First-principles data

CdInGaGeN4 in Pc
functional: QSGW
minimum direct band gap (QSGW): 2.62 eV

BiLaO₄ in Cmc2₁
functional: QSGW
minimum direct band gap (QSGW): 3.77 eV

brookite (titanium(IV) oxide)
functional: QSGW
minimum direct band gap (QSGW): 4.78 eV
lab value: band gap = 3.2 eV (brookite, direct)